2H-molybdenum ditelluride, sheet, 1-layer-thick film
functional: DFT-PBE
harmonic mean of the directional hole effective masses: 0.663 m₀